At the LAK level, ordered LiBr0.5Cl0.5 (P4/mmm, no. 123) shows an energy of mixing from LiCl and LiBr in the Fm-3m structure of 16.50 meV/atom.